crystal	symmetry	case	theory	remark	result
ordered Hf0.5Zr0.5O2	Pc, No. 7	aluminum on the zirconium site, polar orthorhombic phase, Hf and Zr in alternate (001) planes, charge +1, spin 1, about C1 symmetry, nucleus: O with 1 Al at 1.95 Å, 1 Zr at 2.05 Å and 1 Hf at 2.19 Å, 2.4 Å from the atom with the most spin	PBEsol on HSE06 geometries	a lower, rearranged state exists	isotropic ¹⁷O hyperfine coupling a -12.0 MHz; axial ¹⁷O hyperfine coupling b (A∥ = a + 2b) -14.4 MHz; quadrupole coupling eQVzz/h of ¹⁷O -2.10 MHz; net spin on the atom (in its Voronoi cell) 0.229 electrons
gaseous dichlorobis(cyclopentadienyl)hafnium (HfCp2Cl2)	-	C atom (bonded to H, 2 C and Hf; one of 10 alike), isolated, in vacuum	RPBE ΔSCF on r²SCAN+rVV10 geometries	its lab check passed, but lacked some of these elements	core-level C 1s binding energy (from the vacuum level, calibrated to one measured line) 290.43 eV; core-level C 1s binding-energy shift (relative to C bonded to 4 H in gaseous CH4) -0.41 eV
non-crystalline In-Zn oxide of metal composition In:Zn = 1:1	-	In atom (neighbours O at 1.99, 2.02, 2.09 and 2.16 Å; nearest metal In at 3.04 Å; 2.07 Å from the defect) at an O vacancy (charge +2; the missing O was bonded to 4 In; nearest metals In at 2.1 Å, In at 2.3 Å, In at 2.3 Å, In at 2.6 Å and Zn at 3.0 Å)	LAK on r²SCAN geometries	such values missed their lab check, which had only other elements; a learned potential made the glass	quadrupole coupling C_Q of ¹¹⁵In -393 MHz; field-gradient asymmetry η 0.38
disordered RuO2 on Ru(0001) with an OH density of 3.8 nm⁻² (ruthenium native-oxide model)	-	reaction O-H* + RuO4 → O* and (RuO4·H)*, in-plane cell area 1.57 nm²	r²SCAN+rVV10	one patch of a glass that a learned potential made; other bonds change too	H-O distance at the transition state (a bond that the reaction forms) 1.22 Å; O-H distance at the transition state (a bond that the reaction breaks) 1.22 Å; lower bound on the transition state's imaginary frequency 1142 cm-1
SnO2 (P42/mnm) with Ce on 2.08% of the Sn sites (5.7×10²⁰ cm⁻³)	-	periodic array of neutral dopants, at the undoped r2SCAN lattice	r2SCAN	not checked against measurements	mean linear lattice strain if the cell were freed 0.205 %; lattice strain along c if the cell were freed 0.260 %; lattice strain perpendicular to c if the cell were freed 0.177 %; linear lattice strain per dopant density 3.56 Å³; calculated change in the band gap from the dopants' lattice strain alone -0.073 eV
Pd on W's site in free-standing monolayer 2H-WSe2	-	-	dielectric-dependent range-separated hybrid r²SCAN	a charge is only barely stable	most stable charge with Fermi level in mid gap 0.00 e; highest stable charge 1 e; lowest stable charge -2 e
gaseous ReOBr	-	name: bromooxorhenium	ωB97X-D3(BJ)	-	zero-point energy 0.094 eV
isolated Mg⁰–Zn⁰ atom pair	-	lowest-lying state found, taken as positive with the positive pole at Zn	scalar-relativistic r²SCAN	-	dipole moment (0.5 Å apart) 1.08 D; dipole moment (0.6 Å apart) 1.66 D; dipole moment (0.7 Å apart) 0.23 D; dipole moment (0.8 Å apart) -1.09 D; dipole moment (0.9 Å apart) -1.82 D; dipole moment (1 Å apart) -2.01 D
OH-covered a-Ta2O5 with 4.7 OH nm⁻²	-	reaction O-H* + Ti(OiPr)4 → O-Ti(OiPr)3* + iPrOH (first ligand exchange), in-plane supercell area 1.27 nm²	RPBE//r²SCAN+rVV10	not checked against measurements; one patch of a glass that a learned potential made	adsorption energy before reaction (negative if bound) 0.05 eV; reaction energy (from the separated reactants to the separated products) 0.13 eV; reaction energy (from the separated reactants to the separated products, at the best site found) 0.23 eV; reaction energy (from the separated reactants to the adsorbed products, before desorption) 0.29 eV; desorption energy of the gaseous product -0.16 eV
Rh(PF3)2 on Si-terminated RhSi(011) in the MnP structure, indexed with b < a < c	-	-	RPBE//rev-vdW-DF2	the same calculation in rev-vdW-DF2 missed its lab check	formation energy (against Rh(s), HF(g), PH3(g) and H2(g)) -3.91 eV
initially clean a-InGaZnO4 after O → 2 F exchange at 6.0 O sites per nm²	-	removal of one surface atom as ZnF2(g), 1.16 nm² slab cell	r²SCAN+rVV10	not checked against measurements; an upper bound; one patch of a glass that a learned potential made	removal energy (at the easiest site found, with any ligands taken from the surface) 3.65 eV
amorphous In-Ga-Zn oxide (In:Ga:Zn = 1:3:2)	-	H atom (neighbours In at 1.82 Å (which has 3 O), In at 1.99 Å (4 O); nearest O at 2.60 and 2.64 Å) at an O vacancy holding one H (charge +1; as H on metal; the missing O was bonded to 2 In, 1 Ga and 1 Zn; nearest metals In at 2.1 Å, In at 2.2 Å, Ga at 2.2 Å, Zn at 2.6 Å and Zn at 3.6 Å)	HSE06 on r²SCAN geometries	such values missed their lab check, which had only other elements; a learned potential made the glass	quadrupole coupling C_Q of ²H 0.059 MHz; field-gradient asymmetry η 0.32